First-principles data

| crystal | case | method | result |
|---|---|---|---|
| gaseous CoCl2(PMe3) | name: dichloro(trimethylphosphine)cobalt | ωB97X-D3(BJ) | min. Co-Cl distance (centre to ligand) 2.160 Å; maximum centre-to-ligand Co–Cl distance 2.173 Å; R_Co–P 2.353 Å; Cl-Co-Cl bond angle 152 deg; minimum bond angle θ(Cl–Co–P) 100 deg; largest Cl–Co–P bond angle 108 deg |
| gaseous CoCl2(AsH3)⁻ | triplet, anion of: (arsine)dichlorocobalt | ωB97X-D3(BJ) | min. Co-Cl distance (centre to ligand) 2.245 Å; maximum centre-to-ligand Co–Cl distance 2.266 Å; R_Co–As 2.354 Å; minimum bond angle θ(As–Co–Cl) 99 deg; largest As–Co–Cl bond angle 110 deg; Cl-Co-Cl bond angle 151 deg |
| gaseous CoCl2(NMe3)⁻ | triplet, anion of: dichloro(trimethylamine)cobalt | ωB97X-D3(BJ) | min. Co-Cl distance (centre to ligand) 2.241 Å; maximum centre-to-ligand Co–Cl distance 2.263 Å; R_Co–N 2.364 Å; Cl-Co-Cl bond angle 163 deg; minimum bond angle θ(Cl–Co–N) 95 deg; largest Cl–Co–N bond angle 102 deg |